{"compound": "ordered Ge0.5Sn0.5O2", "space_group": "P-4m2, No. 115", "method": "B3LYP", "calculated band gap [eV]": 2.68}